DFT results

crystal & system & theory & remark & result \\
\hline
amorphous oxide of In and Zn in the atomic ratio 2:1 & O atom (neighbours In at 2.16 Å (which has 4 O), In at 2.18 Å (5 O), In at 2.21 Å (6 O), In at 2.21 Å (6 O); 2.53 Å from the defect) at an O vacancy holding one H (charge -1; as H on metal; the missing O was bonded to 3 In; nearest metals In at 1.7 Å, In at 2.3 Å, In at 2.5 Å, In at 3.0 Å and In at 3.0 Å) & HSE06 ΔSCF on r²SCAN geometries & not checked against measurements; a learned potential made the glass; the structure isn't a minimum in HSE06; it may ionize in a larger cell; metals trap two of the electrons, and in HSE06 such forms are almost never as stable as charge +1; without the cell's charged background, about 0.2 eV higher per unit of positive charge & O 1s core-level shift (CLS) from the mean O binding energy in the pristine film 0.12 eV \\
α-cristobalite SiO$_{2}$(101) bearing 4.9 Si-H bonds per nm² & O atom (in HO2; bonded to O, and to Si of the surface) of reacted O3 (split into OH (with H from the slab, on Si) and HO2 (with H from the slab, on Si)), surface coverage 0.61 nm⁻² & HSE06 ΔSCF on r²SCAN+rVV10 geometries & not checked against measurements; other products may be lower; less sure, as electrons probably drifted into a level that the hole pulls down & ΔBE(O 1s) vs. O bonded to O in O$_{3}$(g) -2.89 eV \\
aminated (001) surface of monoclinic HfO$_{2}$ with 3.8 bridging NH$_{2}$ and 3.8 bridging OH groups per nm² & O atom (bonded to N and 2 Hf of the surface) of reacted atomic O (turned into H2NO (with NH2 from the slab, on Hf)), surface coverage 0.95 nm⁻² & PBEsol ΔSCF on r²SCAN+rVV10 geometries & not checked against measurements; the surface is metastable, as it has a lower form; other products may be lower & O 1s core-level shift with respect to O bound to 2 H atoms in gaseous H$_{2}$O -3.45 eV \\
Si$_{0.5}$Ge$_{0.5}$(100)-(2×1) slab whose dimer atoms each carry one Cl & O atom (bonded to Ru; one of 2 alike) of intact adsorbed RuO4, surface coverage 0.82 nm⁻² & r²SCAN ΔSCF on r²SCAN+rVV10 geometries & not checked against measurements; one random arrangement of the alloy; at best metastable, as a reacted form is lower; a bond of the surface opens; less sure, as electrons probably drifted into a level that the hole pulls down & ΔBE(O 1s) vs. O bonded to Ru in RuO$_{4}$(g) -3.29 eV; final-state effect on the O 1s core-electron binding energy shift from O bonded to Ru in gaseous RuO$_{4}$ -3.16 eV \\
amorphous oxide of Ga and Zn in the atomic ratio 1:5 & O atom (neighbours Ga at 1.89 Å (which has 4 O), Zn at 1.92 Å (3 O), Zn at 2.15 Å (4 O), Zn at 2.25 Å (5 O)), quenched structure 3, no defects & r²SCAN ΔSCF & not checked against measurements; a learned potential made the glass & O 1s core-level shift (CLS) from the mean O binding energy in the pristine film 0.57 eV \\
bare monoclinic ZrO2(-111) & O atom (in C12H10Co2O6; bonded to C; one of 4 alike) of reacted dicobalt hexacarbonyl tert-butylacetylene (rearranged), coverage 0.75 per nm² & HSE06 ΔSCF on r²SCAN+rVV10 geometries & not checked against measurements; other products may be lower; less sure, as electrons probably drifted into a level that the hole pulls down & core-level O 1s binding-energy shift (relative to O bonded to C in gaseous CCTBA) -0.39 eV \\
W(001)/Hf$_{0.5}$Zr$_{0.5}$O$_{2}$ (orthorhombic)/W(001) + 6.0 O/nm² & O atom (bonded to 2 Zr at 2.02 to 2.20 Å and 1 W at 2.09 Å; 2.4 Å from the defect's centre; 1.8 Å into the orthorhombic Hf0.5Zr0.5O2 from the electrode's outer plane that the polarization points towards) at F on O's site (2.4 Å into the orthorhombic Hf0.5Zr0.5O2 from the electrode's outer plane that the polarization points towards) in a stack & r²SCAN ΔSCF & atoms' shifts narrowly missed their lab check; one small model of the interface; the stack has a lower, rebuilt form & XPS binding-energy shift of O 1s from the same atom's defect-free value 0.31 eV \\
Al$_{2}$O$_{3}$ on InGaZn$_{4}$O$_{7}$ (both amorphous) & O atom (bonded to 1 W at 1.81 Å and 1 Zn at 1.98 Å with an angle of 145°; bonded to the added W; 1.4 Å into the amorphous InGaZn4O7 from the interface) at W on Zn's site with added H (charge +5; 1.9 Å into the amorphous InGaZn4O7 from the interface) in a stack & HSE06 ΔSCF & atoms' shifts narrowly missed their lab check; one small model of the interface; includes a wider rearrangement of the stack; an unsure alignment & XPS binding-energy shift of O 1s from the same atom's defect-free value 1.73 eV \\